compound & space group & system & functional & magnetic moment [μ_B/atom] \\
\hline
Co2Cu3Ni & P3m1 & - & MGGAC & 0.70 \\
Co3Cu4Pt & P2/m & - & optPBE-vdW & 0.61 \\
N2NiOSr3 & P4/mmm & (001) in-plane biaxial strain of -0.75% & GGA-PBEsol & 0.00 \\
Fe2Sb3 & R-3c & (0001) in-plane biaxial strain of +1.5% & HSE06 hybrid DFT & 1.06 \\
PbCaFeN2 & C2/m & - & GGA-PBEsol & 0.35 \\
Cr3Ru4Zn & R-3m & - & GGA-PBEsol & 0.48 \\
IrFeBi2O8 & Cmmm & - & DFT-LDA & 0.36 \\
thortveitite-type Mn2O7V2 & - & - & r2SCAN meta-GGA & 0.91 \\